According to harmonic transition-state theory on rev-vdW-DF2, the reaction CH3NH2* → CH3* + NH2* on Rh(111) (remark: this method missed its lab check on barriers) has a lg(k$_{fwd}$/s⁻¹) at 200 °C of -7.4, a lg(k$_{fwd}$/s⁻¹) at 300 °C of -3.8, a lg(k$_{fwd}$/s⁻¹) at 400 °C of -1.2, a log₁₀(k_−1/s⁻¹), reverse step, per site with θ = 1 for each reacting adsorbate, T = 300 °C of -3.5 and a log10 of the reaction probability per gas-surface collision at 300 °C of -9.2.
According to harmonic transition-state theory on r²SCAN+rVV10//rev-vdW-DF2, CH$_{3}$OH* dissociation into CH$_{3}$* + OH* on ScSi(010) with a mixed Sc/Si termination (c < a < b) (remark: the same calculation in rev-vdW-DF2 missed its lab check on barriers; the program warned about an electronic state) has a lg(k$_{fwd}$/s⁻¹) at 200 °C of 4.8, a lg(k$_{fwd}$/s⁻¹) at 300 °C of 6.2, a lg(k$_{fwd}$/s⁻¹) at 400 °C of 7.2 and a log₁₀(k_−1/s⁻¹), reverse step, per site with θ = 1 for each reacting adsorbate, T = 300 °C of -12.5.
According to harmonic transition-state theory on RPBE//rev-vdW-DF2, H$_{2}$(a) + O(a) → OH(a) + H(a) on Mo(321) has a base-10 logarithm of the per-site forward rate constant in s⁻¹ at 200 °C and unit coverages of 4.7, a base-10 logarithm of the per-site forward rate constant in s⁻¹ at 300 °C and unit coverages of 6.1, a base-10 logarithm of the per-site forward rate constant in s⁻¹ at 400 °C and unit coverages of 7.1 and a log₁₀(k_−1/s⁻¹), reverse step, per site with θ = 1 for each reacting adsorbate, T = 300 °C of 3.1.
At the harmonic transition-state theory on rev-vdW-DF2 level, the CH$_{3}$CH(CH$_{3}$)NC(CH$_{3}$)NC(CH$_{2}$)CH$_{3}$* + O* → CH$_{3}$CH(CH$_{2}$)NC(CH$_{3}$)NC(CH$_{2}$)CH$_{3}$* + OH* step on the (111) surface of Cu (remark: this method missed its lab check on barriers) shows a base-10 logarithm of the per-site forward rate constant in s⁻¹ at 200 °C and unit coverages of 1.8, a base-10 logarithm of the per-site forward rate constant in s⁻¹ at 300 °C and unit coverages of 3.5, a base-10 logarithm of the per-site forward rate constant in s⁻¹ at 400 °C and unit coverages of 4.8 and a log₁₀(k_−1/s⁻¹), reverse step, per site with θ = 1 for each reacting adsorbate, T = 300 °C of 4.3.
According to harmonic transition-state theory on optB88-vdW//rev-vdW-DF2, the elementary step HCHO* → HCO* + H* at the N/Ti-terminated (100) surface of TiN (remark: the same calculation in rev-vdW-DF2 missed its lab check on barriers) has a lg(k$_{fwd}$/s⁻¹) at 200 °C of 0.7, a lg(k$_{fwd}$/s⁻¹) at 300 °C of 2.8, a lg(k$_{fwd}$/s⁻¹) at 400 °C of 4.4, a log₁₀(k_−1/s⁻¹), reverse step, per site with θ = 1 for each reacting adsorbate, T = 300 °C of 11.2 and a log10 of the reaction probability per gas-surface collision at 300 °C of -2.5.
According to harmonic transition-state theory on optB88-vdW//rev-vdW-DF2, the elementary step SiHOC(CH$_{3}$)(CHC(CH$_{3}$)(O))* → SiOC(CH$_{3}$)(CHC(CH$_{3}$)(O))* + H* over the Ir(211) slab (remark: the same calculation in rev-vdW-DF2 missed its lab check on barriers) has a lg(k$_{fwd}$/s⁻¹) at 200 °C of 4.9, a lg(k$_{fwd}$/s⁻¹) at 300 °C of 6.4, a lg(k$_{fwd}$/s⁻¹) at 400 °C of 7.4 and a log₁₀(k_−1/s⁻¹), reverse step, per site with θ = 1 for each reacting adsorbate, T = 300 °C of -1.6.
According to harmonic transition-state theory on r²SCAN+rVV10//rev-vdW-DF2, the formation of CH$_{3}$CH(CH$_{3}$)CH$_{3}$* and Al* from Al(CH$_{3}$CH(CH$_{2}$)CH$_{3}$)* and H* on the Al/Sc-terminated (111) surface of Al$_{3}$Sc (remark: the same calculation in rev-vdW-DF2 missed its lab check on barriers) has a base-10 logarithm of the per-site forward rate constant in s⁻¹ at 200 °C and unit coverages of -8.1, a base-10 logarithm of the per-site forward rate constant in s⁻¹ at 300 °C and unit coverages of -4.4, a base-10 logarithm of the per-site forward rate constant in s⁻¹ at 400 °C and unit coverages of -1.8 and a log₁₀(k_−1/s⁻¹), reverse step, per site with θ = 1 for each reacting adsorbate, T = 300 °C of -2.4.
At the harmonic transition-state theory on RPBE//rev-vdW-DF2 level, the reaction WBr2* + H* → WBr* + HBr* on Si-terminated tetragonal WSi2(112) (remark: only an estimate, as no saddle converged) shows a base-10 logarithm of the per-site forward rate constant in s⁻¹ at 200 °C and unit coverages of -1.9, a base-10 logarithm of the per-site forward rate constant in s⁻¹ at 300 °C and unit coverages of 0.8, a base-10 logarithm of the per-site forward rate constant in s⁻¹ at 400 °C and unit coverages of 2.7 and a log₁₀(k_−1/s⁻¹), reverse step, per site with θ = 1 for each reacting adsorbate, T = 300 °C of 12.0.
At the harmonic transition-state theory on r²SCAN+rVV10//rev-vdW-DF2 level, the reaction Cu(Me-amd)* + H* → Cu* + HMe-amd* on Al-terminated θ-CuAl2(001) (HMe-amd: N,N'-dimethylacetamidine, Me-amd: N,N'-dimethylacetamidinate) (remark: the same calculation in rev-vdW-DF2 missed its lab check on barriers; the surface itself rearranges; only an estimate, as no saddle converged) shows a base-10 logarithm of the per-site forward rate constant in s⁻¹ at 200 °C and unit coverages of 1.9, a base-10 logarithm of the per-site forward rate constant in s⁻¹ at 300 °C and unit coverages of 3.6, a base-10 logarithm of the per-site forward rate constant in s⁻¹ at 400 °C and unit coverages of 4.9 and a log₁₀(k_−1/s⁻¹), reverse step, per site with θ = 1 for each reacting adsorbate, T = 300 °C of 3.3.
At the harmonic transition-state theory on r²SCAN+rVV10//rev-vdW-DF2 level, CH$_{3}$Cl_ads → CH$_{3}$_ads + Cl_ads on silicon-terminated CoSi$_{2}$(111) (remark: the same calculation in rev-vdW-DF2 missed its lab check on barriers) shows a lg(k$_{fwd}$/s⁻¹) at 200 °C of 1.5, a lg(k$_{fwd}$/s⁻¹) at 300 °C of 3.3, a lg(k$_{fwd}$/s⁻¹) at 400 °C of 4.5, a log₁₀(k_−1/s⁻¹), reverse step, per site with θ = 1 for each reacting adsorbate, T = 300 °C of -10.4 and a log10 of the reaction probability per gas-surface collision at 300 °C of -8.6.
At the harmonic transition-state theory on rev-vdW-DF2 level, the reaction SiH3N(CH3)2* → SiH2N(CH3)2* + H* on Si-terminated tetragonal MoSi2(112) precovered with 12.1 O per nm² (1.24 nm² cell) (remark: this method missed its lab check on clean surfaces' barriers; the surface itself rearranges; the layer has a lower arrangement that the search missed; may include a further rebuilding of the surface; may be too fast, as any rise to the separated fragments isn't counted) shows a lg(k$_{fwd}$/s⁻¹) at 200 °C of -1.0, a lg(k$_{fwd}$/s⁻¹) at 300 °C of 1.6 and a lg(k$_{fwd}$/s⁻¹) at 400 °C of 3.4.
At the harmonic transition-state theory on rev-vdW-DF2 level, Ru(10$\bar{1}$5): cyclo[C(CH$_{2}$CH$_{3}$)(O)CCHCHCH]* → cyclo[C(CH$_{2}$CH$_{3}$)(O)CCCHCH]* + H* (remark: this method missed its lab check on barriers) shows a lg(k$_{fwd}$/s⁻¹) at 200 °C of 9.5, a lg(k$_{fwd}$/s⁻¹) at 300 °C of 10.2, a lg(k$_{fwd}$/s⁻¹) at 400 °C of 10.6 and a log₁₀(k_−1/s⁻¹), reverse step, per site with θ = 1 for each reacting adsorbate, T = 300 °C of 6.9.